Simulation summary

aqueous Si(OSiH3)F2-OSiH3 + F⁻ reaction (Si–O cleavage, SiO2 cluster model), 4 further explicit waters, etchant at 1 mol/L, associative path / PBE0-D3(BJ)/SMD//B3LYP-D4 (remark: this method missed its lab check; in ωB97M-V/SMD it lies below a neighboring minimum, so is no barrier from that side) / G_rel of the 4th TS (Si–O bond-breaking step, 25 °C, separated reactants as reference) 35.1 kJ/mol
β-Si3N4(0001) with 6.0 NH2 and 6.0 NH per nm², band of the antisymmetric Si-C stretch of CH3 bonded to Si (mixed with the rock of CH3 bonded to Si; the lower in wavenumber of 2 such; one mode per cell) at the reacting site after the step N-H* + SiMe3(NMe2) → N-SiMe2(NMe2)* + CH4, 1.5 nm² cell / PBEsol (remark: not checked against measurements; the product may have lower forms; rough, from few k-points) / IR intensity per cell summed over both in-plane directions 48 km/mol